| Crystal | Space group | Case | Method | Remark | Result |
|---|---|---|---|---|---|
| OH-terminated m-HfO2(-111) (terminal OH: 2.3 nm⁻², bridging OH: 2.3 nm⁻²) | - | S atom (bonded to 3 F, and to O of the surface) of intact adsorbed SF4, 0.76 nm⁻² coverage | HSE06 ΔSCF on r²SCAN+rVV10 geometries | not checked against measurements; partly dissociated, with a bond stretched by over 18%; at best metastable, as a reacted form is lower; less sure, as electrons probably drifted into a level that the hole pulls down | E_B(S 2p3/2) − E_B(S 2p3/2 of S bonded to 4 F in gas-phase SF4) -1.95 eV |
| rhombohedral BaTiO3 | - | calcium substituting for titanium (Ca_{Ti}), optimal growth conditions for doping, Ca at -5.31 eV and Ti at -8.9 eV on a chemical-potential scale where the pure elements are 0 | r²SCAN with HSE06 band edges | not checked against measurements | defect formation energy at the valence band maximum (q = 0) 2.43 eV; defect formation energy at the valence band maximum (q = -2) 3.85 eV; E_form (E_F at midgap) -0.11 eV |
| the transition state in the aqueous oxidation of the Si-H bond of SiH(CH3)2-H (a cluster model of hydrogen-rich SiC or SiCO) by H2O2 | - | 3 further explicit waters, etchant at 1 mol/L, one-step oxidation; at this point: Si-O forms, H-O forms, Si-H breaks and O-O breaks | B3LYP-D4/C-PCM | - | distance between the central Si and the leaving H 1.549 Å; imaginary-mode frequency ν_i (magnitude) 554 1/cm; incipient Si–O bond length 1.938 Å; angle between the forming bond and the leaving-group bond 62 ° |
| reaction SiH2(SiH3)-SiH3 + H2O (Si-Si cleavage, aqueous, Si cluster model) | - | extra explicit H2O: 6, medium: pure water, mechanism: direct with no adduct | ωB97M-V/C-PCM//B3LYP-D4 | this method missed its lab check | Gibbs free energy of activation ΔG‡ at 25 °C for the greatest climb from the reactants or any previously reached minimum 137.8 kJ mol⁻¹; per-bond log10 TST rate (rate in s⁻¹) in water alone at T = 25 °C -11.3 |
| decomposition of SiH2I2* to SiHI2* + H* over Ni/Si-terminated NiSi(111) in the presence of preadsorbed atomic chlorine (6.9 atoms/nm²) | - | cell cross-section 1.16 nm^2 | harmonic transition-state theory on rev-vdW-DF2 | this method missed its lab check on clean surfaces' barriers; it may split as it lands | log10(k_f/s⁻¹) at 200 °C 4.7; log10(k_f/s⁻¹) at 300 °C 6.1; log10(k_f/s⁻¹) at 400 °C 7.1 |
| a-Ga-Zn-O (cation ratio Ga:Zn = 1:2) | - | Zn atom (bonded to 4 O; 3.45 Å from the defect) at interstitial H (charge +1; as a hydroxyl; nearest metals Zn at 2.4 Å, Zn at 2.4 Å, Zn at 2.4 Å, Ga at 2.6 Å and Zn at 2.8 Å) | r2SCAN | not checked against measurements; a learned potential made the glass; includes a lasting rearrangement of the glass; without the cell's charged background, about 0.2 eV higher per unit of positive charge; with the core hole its sign may differ | Zn 1s binding energy shift without final-state effects, relative to the Zn average in the defect-free film -0.36 eV; initial-state contribution to the Zn 1s binding energy shift, referenced to the same atom with no defect present 0.08 eV |
| α-cristobalite SiO2(101) with 4.9 F per nm² | - | ligand transfer F* + SiHCl(CH3)2 → H* + SiFCl(CH3)2, which hands H to a top Si atom (originally bonded to 3 O and 1 F), 1.63 nm² cell | HSE06-D3(BJ)//r²SCAN+rVV10 | r2SCAN+rVV10 missed its lab check on barriers | activation energy from the adsorbed state 1.79 eV; ΔE_TS (relative to the separated reactants) 1.33 eV; reverse barrier from the adsorbed products 1.80 eV; overall activation energy with desorption included, taken as the largest climb from any state to a later one 1.79 eV |
| gas-phase reaction Fe(C6H6)(C4H6) → Fe(C6H6) + butadiene | - | C4H6: butadiene | CCSD(T)//PBE0-D3(BJ) | not checked against measurements; a large T1 diagnostic; the program warned about an electronic state | bond dissociation enthalpy at 298 K 288.2 kJ mol⁻¹ |
| Ga2O3 with an amorphous structure | - | Ga atom (with a share of the trapped electrons; neighbours O at 1.88, 1.97, 1.97 and 2.19 Å; nearest metal Ga at 2.41 Å; 3.28 Å from the defect) at interstitial H (charge -1; as a hydroxyl; nearest metals Ga at 2.4 Å, Ga at 2.5 Å, Ga at 2.7 Å, Ga at 3.3 Å and Ga at 3.3 Å) | LAK on r²SCAN geometries | such values missed their lab check; a learned potential made the glass; metals trap two of the electrons; includes a lasting rearrangement of the glass | C_Q (e²qQ/h) of ⁷¹Ga -28.9 MHz; electric-field-gradient (EFG) asymmetry η 0.36 |
| reaction Ti(NH2)CpCl3* → TiCpCl3* + NH2* on N/Ti-terminated TiN(100) | - | - | harmonic transition-state theory on RPBE//rev-vdW-DF2 | an adsorbed state has a lower form, perhaps behind a barrier | log10 of the reverse reaction rate per site in s⁻¹ at unit coverages and 300 °C 5.6 |
| gas-phase dissociation As(NH2)(OtBu)2⁻ → As(OtBu)2⁻ + NH2 | - | - | ωB97M-V//ωB97X-D3(BJ) | not checked against measurements; the ion is at best metastable | dissociation energy at 0 K 1.90 eV |
| H transfer to the surface (SiH3N(CH3)2* → SiH2N(CH3)2* + H*) on the Si-terminated TaSi2(10-12) slab with a preadsorbed Cl layer of 7.9 atoms nm⁻² | - | cell cross-section 1.53 nm^2 | optB88-vdW//rev-vdW-DF2 | the same calculation in rev-vdW-DF2 missed its lab check on clean surfaces' barriers; the surface itself rearranges; the layer rearranges into a higher form than its reference, and a lower one may exist; an adsorbed state may be short-lived; it may split as it lands; the layer has a lower arrangement that the search missed; may include a further rebuilding of the surface | reaction barrier measured from the adsorbed reactant 0.14 eV |
| reaction HfH(NH2)CpCl2* → Hf(NH2)CpCl2* + H* on Hf/N-terminated HfN(100) | - | - | harmonic transition-state theory on optB88-vdW//rev-vdW-DF2 | the same calculation in rev-vdW-DF2 missed its lab check on barriers | log10(k_f/s⁻¹) at 200 °C 3.7; log10(k_f/s⁻¹) at 300 °C 5.3; log10(k_f/s⁻¹) at 400 °C 6.4; log10 of the reverse reaction rate per site in s⁻¹ at unit coverages and 300 °C 7.3 |
| reaction Cu(hfac)(cod)(g) + 3/2 Al(CH3)2Cl(g) + 7/3 H2(g) → CuAl(s) + 1/2 AlCl3(g) + cod(g) + 7/3 C2H2(g) + 2 CO(g) + 4/3 CH3(g) + 6 HF(g) | - | cod: 1,5-cyclooctadiene, hfac: hexafluoroacetylacetonate | r²SCAN+rVV10//rev-vdW-DF2 | this method missed its lab check, putting depositions too far uphill | reaction energy without zero-point or thermal corrections 7.84 eV; ΔG at 200 °C with each gas at 1 bar 1.43 eV; ΔG at 300 °C with each gas at 1 bar 0.15 eV; ΔG at 400 °C with each gas at 1 bar -1.11 eV |
| TiSi2 | Fddd, no. 70 | one Ar atom captured by the Si monovacancy | RPBE on rescaled r²SCAN geometries | not checked against measurements; the small cell strains the interstitial, raising its energy | log10 of the vacancy concentration per host atom required to trap 50% of the Ar at 100 °C -60.1; log10 of the vacancy concentration per host atom required to trap 50% of the Ar at 400 °C -33.4; log10 of the vacancy concentration per host atom required to trap 50% of the Ar at 800 °C -21.0 |
| polar o-Hf0.5Zr0.5O2 co-doped on the cation sublattice with Al (6.25%) and Ta (6.25%) | - | coherent with the (001) plane of the polar phase at 0% biaxial strain, in its own most stable orientation, one SQS supercell (Hf14Zr14Al2Ta2O64) | r2SCAN | not checked against measurements | shortest axis of the pseudocubic unit cell 5.010 Å; intermediate pseudocubic lattice parameter 5.053 Å; largest of the three pseudocubic cell lengths 5.274 Å |
| ZrO2 (polar orthorhombic Pca2₁) doped with Nd on 6.25% of the cation sublattice and charge-balanced by vacancies on 1.56% of O sites | - | coherent with the (001) plane of the polar phase at -2% biaxial strain, in its own most stable orientation, one SQS supercell (Zr30Nd2O63) | r²SCAN+rVV10 | - | effective coordination of Nd atoms 6.4; average length of bonds to Nd 2.350 Å; effective coordination of Zr atoms 6.6; average length of bonds to Zr 2.142 Å; effective coordination of O atoms 3.3; average length of bonds to O 2.146 Å |
| zircon (ZrSiO4) | - | lanthanum–nitrogen complex (La_{Zr}–N_{O}), charge 0, spin 1, about Cs symmetry, nucleus: O with 1 Si at 1.58 Å, 1 Zr at 2.15 Å and 1 La at 2.47 Å, 2.67 Å from the atom with the most spin | r²SCAN on HSE06 geometries | the ground state is unsure; in a test radical the isotropic part was over 25% off the all-electron value | Fermi contact hyperfine coupling a_iso of ¹⁷O -1.42 MHz; ¹⁷O anisotropic hfi parameter (A∥ − a)/2 -2.00 MHz |
| CaF2(111) | - | reaction Ca* + 2 F* + 2 CH3OH(g) → Ca vacancy + Ca(OCH3)2(g) + 2 HF(g) at a top Ca atom (originally bonded to 7 F), 1.52 nm² cell | r²SCAN+rVV10 | this method missed its lab check on which materials etch | overall ΔE per removed atom 7.88 eV |
| a-Ga-Zn-O (cation ratio Ga:Zn = 5:1) | - | O atom (neighbours Ga at 1.81 Å (which has 3 O), Zn at 1.89 Å (4 O), Ga at 2.00 Å (5 O); 2.78 Å from the defect) at an O vacancy holding one H (charge +1; as H on metal; the missing O was bonded to 3 Ga; nearest metals Ga at 1.6 Å, Ga at 2.0 Å, Ga at 3.0 Å, Ga at 3.1 Å and Zn at 3.3 Å) | r2SCAN | not checked against measurements; a learned potential made the glass; includes a lasting rearrangement of the glass; without the cell's charged background, about 0.2 eV higher per unit of positive charge; with the core hole its sign may differ | O 1s binding energy shift without final-state effects, relative to the O average in the defect-free film -0.51 eV; initial-state contribution to the O 1s binding energy shift, referenced to the same atom with no defect present -0.55 eV |
| ScAl | Pm-3m, no. 221 | vacancy-mediated copper diffusion, Al-site species + V_Al pair, chemical-potential range cut off by elemental precipitation or spontaneous vacancies, stability against other compounds not imposed | r2SCAN | this method missed its lab check; the whole cell distorts, so it may depend on the cell's size; diffusion in real samples may be far faster | diffusion activation energy at the equilibrium vacancy concentration under Sc-rich conditions 3.15 eV; diffusion activation energy at the equilibrium vacancy concentration under Al-rich conditions 4.14 eV |
| a-Ga-Zn-O (cation ratio Ga:Zn = 1:5) | - | O atom (bonded to 1 Ga and 3 Zn; 3.34 Å from the defect) at interstitial H (charge -1; as H on metal; nearest metals Zn at 1.6 Å, Zn at 1.7 Å, Zn at 2.8 Å, Zn at 3.1 Å and Zn at 3.2 Å) | LAK on r²SCAN geometries | such values missed their lab check; a learned potential made the glass; usually not the lowest form at this charge; includes a lasting rearrangement of the glass; the sign means little, as η is near 1 | NQCC C_Q for ¹⁷O -2.72 MHz |
| amorphous multicomponent oxide with In, Ga and Zn cations in a mole ratio of 2:3:1 | - | Ga atom (neighbours O at 1.84, 1.89 and 1.90 Å; H at 1.62 Å; nearest metal Ga at 3.01 Å; 1.62 Å from the defect) at an O vacancy holding two H (charge +2; as one H on metal and a hydroxyl; the missing O was bonded to 1 In, 2 Ga and 1 Zn; nearest metals Ga at 1.8 Å, Ga at 2.3 Å, In at 2.4 Å, Zn at 2.8 Å and Ga at 3.4 Å) | HSE06 on r²SCAN geometries | such values missed their lab check; a learned potential made the glass; the sign means little, as η is near 1 | C_Q (e²qQ/h) of ⁷¹Ga 13.1 MHz; electric-field-gradient (EFG) asymmetry η 0.91 |
| Mo solute at the fcc Cu Σ3 (112)[1-10] STGB | - | dopant on Cu site, 1.6 dopant atoms/nm² | r²SCAN + Landauer transport | this method missed its lab check on pure metals' clean boundaries; what a magnetic solute adds depends strongly on the functional; the functionals differ on the solute's moment; may not be converged | excess specific resistance relative to the clean boundary 0.45 fΩ m²; resistance-area product 0.555 fΩ m²; mean electron reflectance 38.4 %; areal Landauer conductance 0.6928 ×10¹⁵ S/m² |
| Mo3Al | Pm-3n, no. 223 | vacancy-mediated germanium diffusion, initial configuration Ge on Mo site plus V(Mo), ground-state pair has Ge shifted to the Al site | PBEsol on r²SCAN geometries | not checked against measurements; the host rearranges differently round the pair and the lone vacancy | E_b(solute–vacancy), with E_b > 0 for attraction 1.46 eV |
| 2H-AlN | - | boron–germanium complex (B_{Al}–Ge_{Al}), charge -1, atom: B with 3 N at 1.39 to 1.57 Å, part of the defect | r2SCAN | - | B Bader charge q (ground state) 2.15 e |
| sinoite (Si2N2O) | - | boron–nitrogen complex (B_{Si}–N_{O}), charge +1, spin 1/2, about C1 symmetry, nucleus: Si with 1 O at 1.60 Å and 3 N at 1.69 to 1.83 Å, 2.74 Å from the atom with the most spin | DD-PBE0 on HSE06 geometries | - | spin-up minus spin-down electron count in the atom's Voronoi cell 0.014 electrons |
| otherwise unpassivated GaSb(110) surface | - | reaction Cl* + H* → HCl(g) (recombinative desorption) at two bonded surface atoms (Ga-Cl and Sb-H), periodic surface cell, 1.58 nm² | rev-vdW-DF2//r²SCAN+rVV10 | not checked against measurements | reaction energy to the separated products 0.96 eV; energy change of reaction up to the adsorbed products 0.73 eV; ΔE_des of the gaseous product 0.23 eV |
| cleavage by F⁻ ion in water of the Si-O bond linking Si(OH)3 and OSi(CH3)3 in a cluster model of a silylated oxide or low-k film | - | 3 additional explicit water molecules, 1 M etchant, associative mechanism | ωB97M-V/C-PCM//B3LYP-D4 | this method missed its lab check | Gibbs free energy of activation ΔG‡ at 25 °C for the greatest climb from the reactants or any previously reached minimum 70.9 kJ mol⁻¹; base-10 logarithm of the per-bond Eyring rate in s⁻¹ at 25 °C and an etchant concentration of 1 mol L⁻¹ 0.4 |
| gaseous RhF2(OH) | - | name: difluoro(hydroxo)rhodium | binary-encounter-Bethe (BEB) theory on G0W0 levels//ωB97X-D3(BJ) | not checked against measurements | peak electron-impact total ionization cross section (TICS) 9.69 Å²; electron energy at which the ionization cross section peaks 101 eV |
| reaction TaI5* → TaI4* + I* on Al-terminated Al3Ta(110) precovered with 5.0 C2H5 per nm² | - | cell cross-section 1.4 nm^2 | optB88-vdW//rev-vdW-DF2 | the same calculation in rev-vdW-DF2 missed its lab check on clean surfaces' barriers; the layer rearranges into a higher form than its reference, and a lower one may exist; it binds differently on the clean surface | coverage-induced shift of the transition-state energy from its clean-surface value, both relative to the gas phase 2.00 eV |
| elementary step COOH* → CO2* + H* on the Al/Cu-terminated θ-CuAl2(101) surface | - | - | RPBE//rev-vdW-DF2 | - | reaction barrier measured from the adsorbed reactant 0.96 eV |